fcc Cu(111) / ~5 Å melt-quenched TaN / fcc Cu(111) junction, lowest-energy of 3 small samples, listed bottom to top, close-packed rows parallel, both leads aligned
functional: RPBE
remark: the same calculation in r2SCAN missed its lab check; a learned potential made the glass; the film has reacted with the leads
rigid work of separation (at the weakest rigid cut): 1.98 J/m²
relaxed work of separation (at the weakest rigid cut): 1.06 J/m²
rigid work of separation (between the lower Cu and the TaN): 2.64 J/m²
rigid work of separation (between the TaN and the upper Cu): 1.98 J/m²

gas-phase reaction Hf(iBu)4 → Hf(iBu)3 + iBu
functional: a collision-limit estimate on PBE0-D3(BJ)
remark: not checked against measurements
log10 of an upper bound on the high-pressure rate constant in s⁻¹ (200 °C): -14.0
log10 of an upper bound on the high-pressure rate constant in s⁻¹ (300 °C): -7.9
log10 of an upper bound on the high-pressure rate constant in s⁻¹ (400 °C): -3.6